Calculated properties

the gas-phase dissociation AlCl2(OMe)⁻ → AlCl2 + OCH3⁻; ωB97M-V//ωB97X-D3(BJ) (remark: not checked against measurements); dissociation energy (T = 0 K) 4.18 eV